rock salt CdS in Fm$\bar{3}$m, cubic, temperature: 600, bands: hse06, doping: 21 by Boltzmann transport with scattering in proportion to the density of states (r2SCAN's bands fitted to HSE06's, with spin-orbit coupling) → p-type Seebeck coefficient S (p = 10²¹ cm⁻³, T = 600 K, τ⁻¹ ∝ DOS) 203 μV/K